Ti$_2$Nb$_7$S$_{14}$(001) surface in Cmcm / r²SCAN / γ$_{surf}$: 0.86 J/m²
Be13C5N2 in I-4m2, (107) surface / r²SCAN / γ$_{surf}$: 1.38 J/m²
Ni2Pd2Au in P-3m1, (01-12) surface / r²SCAN / γ$_{surf}$: 1.38 J/m²
Ca$_3$InSbTe$_3$(310) surface in Pm-3m / r2SCAN+rVV10 (remark: perhaps lowered by a distortion) / γ$_{surf}$: 0.56 J/m²
Fe$_5$Co$_3$Ni$_2$(100) surface in P2/m / r²SCAN / γ$_{surf}$: 2.57 J/m²
Hf$_3$TaFe$_8$(01-12) surface in P3m1 / r²SCAN / γ$_{surf}$: 2.80 J/m²
Cd6BeNiCr16S32 in Cm, (10-1) surface / r²SCAN (remark: may be polar) / γ$_{surf}$: 0.91 J/m²
Ti4MnInGa2 in P4/mmm, (310) surface / r²SCAN / γ$_{surf}$: 1.73 J/m²
KBiScOsO$_6$(01-12) surface in R3 / r²SCAN (remark: perhaps lowered by a distortion) / γ$_{surf}$: 0.98 J/m²
Na$_5$LiB$_6$O$_{12}$(101) surface in C2 / r²SCAN / γ$_{surf}$: 0.52 J/m²
V3Cr2GaSn2 in I4/m, (110) surface / r²SCAN / γ$_{surf}$: 1.35 J/m²
AgInS2 in R3m, (10-14) surface / r²SCAN / γ$_{surf}$: 0.35 J/m²
Nb$_3$O$_2$Br$_2$F$_9$(001) surface in P-1 / r2SCAN+rVV10 / γ$_{surf}$: 0.10 J/m²
BiPt$_3$O$_4$(110) surface in Pm-3n / GGA-PBEsol (remark: perhaps lowered by a distortion) / γ$_{surf}$: 0.49 J/m²
BiSbOSeS(001) surface in P4/nmm / r2SCAN+rVV10 / γ$_{surf}$: 0.26 J/m²
MnFe$_6$In$_3$GaTiO$_{18}$(031) surface in Pnn2 / r2SCAN+U (remark: may be polar) / γ$_{surf}$: 1.16 J/m²
AsF$_5$(10-11) surface in P6$_3$/mmc / r2SCAN+rVV10 / γ$_{surf}$: 0.11 J/m²
CuAl$_2$PN$_4$(001) surface in Pnma / r²SCAN / γ$_{surf}$: 2.03 J/m²
spinel ZnCr2S4 in Fd-3m, (111) surface / r²SCAN / γ$_{surf}$: 1.03 J/m²
LiBa2BiO in P4/mmm, (112) surface / r2SCAN+rVV10 / γ$_{surf}$: 0.56 J/m²
HfTi4Mn2 in R-3m, (10-14) surface / r²SCAN / γ$_{surf}$: 1.77 J/m²
SrNi$_4$O$_8$(01-12) surface in R-3m / r²SCAN / γ$_{surf}$: 0.85 J/m²
CuAu-type NaBi(110) surface / r2SCAN+rVV10 / γ$_{surf}$: 0.40 J/m²
Mg$_4$NiMn$_3$O$_8$(201) surface in C222 / r2SCAN+U / γ$_{surf}$: 1.82 J/m²